First-principles data

Within B3LYP-D4/C-PCM, the aqueous cleavage of the Ge-H bond of Ge(GeH3)2F-H (a cluster model of germanium) by water (3 further explicit waters, in pure water, associative path) (remark: this method missed its lab check; ωB97M-V's barriers for Ge and SiGe are far above those from measured etch rates) is found to have a Gibbs energy rise at 25 °C (between the two points that set ωB97M-V's barrier) of 140.1 kJ/mol.
Zn substitutional at the W site of freestanding single-layer 2H-WS2 was studied in r2SCAN+rVV10 (remark: such values missed their lab check), where its transition level above valence band (+1/0) equals 0.12 eV, its transition level below conduction band (+1/0) equals 1.86 eV, its transition level relative to the vacuum level (+1/0) equals -5.84 eV, its transition level above valence band (0/-1) equals 1.08 eV, its transition level below conduction band (0/-1) equals 0.90 eV and its transition level relative to the vacuum level (0/-1) equals -4.88 eV.
N-site P in wurtzite aluminum nitride (P6_3mc, #186) (charge +1, spin 1/2, about C3v symmetry, nucleus: Al with 4 N at 1.86 to 1.92 Å, 4.79 Å from the atom with the most spin, mean of 3 alike) was studied in HSE06 (remark: the isotropic part lacks core polarization), where its principal ²⁷Al hyperfine value (smallest in size) equals 2.21 MHz, its principal ²⁷Al hyperfine value (middle in size) equals 2.45 MHz and its principal ²⁷Al hyperfine value (largest in size) equals 6.61 MHz.
CF3COOH/Si(100)-p(2×2), clean surface with buckled dimers (non-dissociative adsorption, θ = 0.85 nm⁻²) was studied in HSE06-D3//r2SCAN+rVV10 (remark: the same calculation in r2SCAN+rVV10 missed its lab check; at best metastable, as a reacted form is lower in r2SCAN+rVV10), where its adsorption energy (negative if bound) equals -1.93 eV.
Within HSE06, H on Te's site in ZnTe (F-43m) (remark: this method missed its lab check) is found to have a highest stable charge of 1 e and a lowest stable charge of -2 e.
Within rev-vdW-DF2 on r2SCAN+rVV10 geometries, one Ni atom on free-standing monolayer 1T-ZrS2 with one S vacancy in the upper face (remark: the same calculation in r2SCAN+rVV10 missed its lab check) is found to have a binding energy (at its deepest site, against the free atom, positive if bound) of 4.91 eV, an energy relative to the free atom (at the transition state for passing through) of -2.99 eV, an energy relative to an adatom on the pristine sheet (at its deepest site) of -0.20 eV and an energy relative to an adatom on the pristine sheet (at the transition state for passing through) of 1.72 eV.
Within PBEsol ΔSCF on r2SCAN+rVV10 geometries, a Cl atom (in Cl3Mo; bonded to Mo, and to 2 Mo of the surface) of the adsorbed product of the step MoCl4* → MoCl3* + Cl* (earlier: MoCl5 dissociates at its bond to Cl) on clean Mo(110) surface (surface concentration Γ = 0.89 nm⁻²) (remark: not checked against measurements; the product may have lower forms) is found to have a core-level Cl 2p3/2 binding-energy shift (relative to Cl bonded to H in gaseous HCl, after adding the adsorbate-free surface's work function) of -3.42 eV.
Ni on S's site in free-standing monolayer 2H-MoS2 was studied in rev-vdW-DF2 (remark: a lower bound, as the guest's own compounds aren't counted; not checked against measurements), where its formation energy when neutral (Mo-rich, with Ni from fcc Ni) equals 1.98 eV and its formation energy when neutral (S-rich, with Ni from fcc Ni) equals 3.32 eV.